Computed values

Crystal, Space group, Theory, Result
CuMgScS3 (copper magnesium scandium sulfide), #11, r2SCAN meta-GGA, distance to the next valence band 0.41 eV
Mn-Co-Ru-Zn compound MnCoRuZn, #216, r2SCAN meta-GGA, plasma frequency 2.39 eV; rms Fermi velocity 1.76 ×10⁵ m/s; resistivity times mean free path 17.1 ×10⁻¹⁶ Ω m²
Nb2Co3Ru3, Pmmm, r2SCAN meta-GGA, elastic constant (C44) 143 GPa; elastic constant (C55) 161 GPa; elastic constant (C66) 166 GPa
Ra2OBrF, P3m1, r2SCAN + spin-orbit coupling, r2SCAN gap with the coupling 2.66 eV